| compound | space group | case | theory | work function [eV] |
|---|---|---|---|---|
| Fe₅Co₄ | I4/mmm, tetragonal | (301) face | r2SCAN | 4.88 |
| Fe5Si | P-3m1 | (10-13) surface | r2SCAN | 4.05 |
| Ti₂C | Fd3̄m, cubic | (100) face | r2SCAN | 3.80 |
| Mn3Sn | Fm-3m | (311) surface | r2SCAN | 3.83 |
| NdTh₈ | I4/mmm, tetragonal | (301) face | r2SCAN | 3.54 |
| Sr₃Rh₄Pb₁₃ | Pm3̄n, cubic | (211) face | r2SCAN | 3.84 |
| V₇W₂Mo₂ | C2/m, monoclinic | (110) face | r2SCAN | 3.94 |
| Heusler Co₂TiAl | Fm3̄m, cubic | (331) face | r2SCAN | 4.01 |
| Ni₂GeP | Pbcm, orthorhombic | (212) face, no spin | r2SCAN | 5.01 |
| Y₃N₂ | R3̄m, rhombohedral | (011̄5) face | r2SCAN | 2.56 |
| TlCu2Se2S | Cmc21 | (110) surface | r2SCAN | 5.38 |
| RuSn | P2₁3, cubic | (210) face | r2SCAN | 4.62 |
| CaNi₄In₆ | I4̄2m, tetragonal | (301) face, no spin | r2SCAN | 3.98 |
| CaPdBi | Pnma, orthorhombic | (101) face | r2SCAN | 3.20 |
| NbGaGe | Fdd2, orthorhombic | (010) face | r2SCAN | 3.81 |
| Zr₂NiAl₃ | R3̄m, rhombohedral | (112̄3) face, no spin | PBEsol | 4.04 |
| Cr3Si-type Ti₃Pt | - | (211) face | r2SCAN | 3.86 |
| Th₃Pd₂Ge₄ | C2/m, monoclinic | (401̄) face | r2SCAN | 3.69 |
| YbPtIn | P-62m | (30-32) surface | r2SCAN | 3.59 |
| D019 Mn3Ga | P63/mmc | (10-10) surface | r2SCAN | 4.34 |
| PrNiHg | Cmcm, orthorhombic | (170) face, no spin | r2SCAN | 3.49 |
| FeAl | P4/mmm | (110) surface | r2SCAN | 4.58 |
| ε-Ag3Sn | Pmmn | (001) surface | r2SCAN | 4.35 |
| Y2Ir2Ge | C2/c | (010) surface | r2SCAN | 3.55 |